Calculated properties

With PBEsol, we obtain for ZnCdSe2 [Cm] a mean Cd–neighbor distance (4 nearest neighbors) of 2.618 angstrom and a mean Zn–neighbor distance (4 nearest neighbors) of 2.467 angstrom.